DFT results

formula; symmetry; functional; result
In₃BP₃Sb; P3m1, no. 156; DFT (PBEsol); formation energy 0.23 eV/atom
Ta₂Nb₄C₃; P3m1, no. 156; r2SCAN+SOC; volume per atom 14.0 Å3/atom
Co₅Al₂; R3̄m, no. 166; SevenNet-0 (machine-learned potential); "elastic constant C44 62.95 GPa; Voigt-Reuss-Hill Poisson ratio ν_VRH 0.384; longitudinal sound speed in the polycrystalline material 6.331 km s⁻¹; polycrystalline shear wave velocity 2.744 km s⁻¹; elastic-constant Debye temperature T_D 409.7 K"
Au₅In; P6̄2m, no. 189; AM05; formation energy -0.10 eV/atom